Computed values

## NbRb3Te2Se2 (space group No. 42)
r2SCAN+rVV10 results
valence-band separation Ev1 − Ev2: 0.11 eV

## Sc3AgN (space group P4/mbm)
r2SCAN results
spontaneous magnetization: 0.14 T
spin polarisation at the Fermi level: -62 %

## ZnTa2O6 (space group P42/mnm)
HSE06 results
calculated min. direct gap: 4.51 eV
calculated Eg^SOC: 4.52 eV
calculated direct band gap with SOC: 4.52 eV
measured: ZnTa2O6 (Pbcn): band gap = 4.36 eV

## Pr2O2CN2 (space group No. 164)
r2SCAN results
conduction-band density-of-states effective mass: 2.1 m₀
effective density of states in the conduction band at 300 K: 7.5e+19 per cm³
energy distance from the lowest conduction band to the next: 1.04 eV
hole effective mass mh*: 3.0 m₀
valence-band density-of-states effective mass: 7.2 m₀
effective density of states in the valence band at 300 K: 4.9e+20 per cm³